First-principles data

Formula; Space group; Theory; ħω_p (intraband, unscreened) [eV]; Smallest principal Drude plasma energy ħω_p [eV]; Lowest-energy plasmon [eV]; Plasmonic quality factor −ε1/ε2 at 633 nm; Total solar absorptance of an opaque surface [%]; Visible light transmittance of a 10 nm film [%]
tetragonal Nb4 Rh5 Ti1; #123; DFT-r2SCAN; 6.02; 5.40; 9.80; 0.03; 35; 14